[HSE06+D3(BJ)] VClBr3 (Pmn21), at 4 GPa: calculated band gap = 1.75 eV
[r2SCAN-L] ScCuSi (P6₃/mmc), under biaxial strain of +0.8% in the (0001) plane: volume = 16.0 Å³/atom